First-principles data

GGA-PBEsol predicts that YAgCuZn (space group #216) has an enthalpy of formation of -0.19 eV atom⁻¹. r²SCAN predicts that La2CuN3 (space group Immm) has a density of 7.056 g/cm3, a ⟨dNN⟩ of 2.138 Å, a unit cell dimension a of 3.647 Å, a cell length b of 3.925 Å, a unit-cell edge length c of 12.61 Å and a mean Cu-site bond distance (CN = 4) of 1.973 Å.